First-principles data

CaMn4O8 (C2/m) was studied in r2SCAN+U, where its density equals 3.80 g/cm³.

Within DFT (r2SCAN), CaPdSn (Pnma) is found to have a density of 6.48 g/cm³, an energy above competing phases of -45 meV/atom, a cohesive energy of 3.99 eV/atom and a states at Fermi level of 0.37 per eV per atom.

Within r2SCAN+U+rVV10, MnVF8 (C2/m) is found to have a density of 3.64 g/cm³ and an energy above competing phases of 125 meV/atom.

B2SeS2 (P21/m) was studied in r2SCAN+rVV10, where its density equals 2.46 g/cm³ and its cohesive energy equals 4.64 eV/atom.

Within DFT (PBE), ZrW8Al (P4/m) is found to have a density of 15.98 g/cm³, an energy above competing phases of 149 meV/atom, a cohesive energy of 7.63 eV/atom and a states at Fermi level of 0.61 per eV per atom.

Within DFT (PBE), Pd6Ga2Ge (P-62m) is found to have a density of 10.17 g/cm³, a cohesive energy of 4.04 eV/atom and a states at Fermi level of 0.38 per eV per atom.

RbSbF6 (R-3) was studied in DFT (r2SCAN), where its density equals 4.14 g/cm³, its energy above competing phases equals -272 meV/atom and its cohesive energy equals 3.86 eV/atom.

Within DFT (PBE), BaLaTi2O6 (P4/mmm) is found to have a density of 6.13 g/cm³, an energy above competing phases of -20 meV/atom, a cohesive energy of 6.73 eV/atom and a states at Fermi level of 0.29 per eV per atom.

GaAlGe2Te2 (P21/m) was studied in DFT (r2SCAN), where its density equals 4.77 g/cm³, its energy above competing phases equals -1 meV/atom and its cohesive energy equals 3.45 eV/atom.

Within DFT (r2SCAN), double perovskite La2MgGeO6 is found to have a density of 6.66 g/cm³, an energy above competing phases of -22 meV/atom and a cohesive energy of 6.17 eV/atom.

Within DFT (r2SCAN), LuMg2 (I4/mmm) is found to have a density of 5.03 g/cm³, an energy above competing phases of 23 meV/atom, a cohesive energy of 2.61 eV/atom and a states at Fermi level of 0.61 per eV per atom.

Ti2TaC2 (Cm) was studied in DFT (r2SCAN), where its density equals 8.07 g/cm³, its energy above competing phases equals 10 meV/atom, its cohesive energy equals 7.38 eV/atom and its states at Fermi level equals 0.29 per eV per atom.

KNa2Bi (Fm-3m) was studied in DFT (r2SCAN), where its density equals 4.02 g/cm³, its energy above competing phases equals -7 meV/atom and its cohesive energy equals 1.85 eV/atom.

tetragonal BaCu2S2 was studied in DFT (r2SCAN), where its density equals 5.71 g/cm³ and its cohesive energy equals 4.26 eV/atom.

Within DFT (r2SCAN), Pb5Fe2O7Cl2 (I4/mmm) is found to have a density of 7.93 g/cm³, an energy above competing phases of 53 meV/atom and a cohesive energy of 4.26 eV/atom.

NaMgAs (P4/nmm) was studied in DFT (r2SCAN), where its density equals 2.96 g/cm³, its energy above competing phases equals -96 meV/atom and its cohesive energy equals 2.68 eV/atom.